Crystal  System  Functional  F_restoring on GeCl at t = 15.89 fs [eV/Å]  F_restoring on GeCl at t = 32.88 fs [eV/Å]  F_restoring on GeCl at t = 52.23 fs [eV/Å]  F_restoring on GeCl at t = 79.9 fs [eV/Å]  F_restoring on GeCl at t = 106.51 fs [eV/Å]  F_restoring on GeCl at t = 133.06 fs [eV/Å]
Ge(100)-(2×1) surface with all dimers doubly occupied by Cl (one per dimer atom)  recoil ejection of GeCl from the surface, kick along the outward normal to the group GeCl as a whole, which has 3 Ge-Ge bonds to the surface and whose Ge lies 2.03 Å below the highest atom, 1.28 nm² cell at 0 K, one trajectory after a recoil of 6.496 eV  r2SCAN molecular dynamics  2.77  3.54  1.85  0.84  0.87  0.86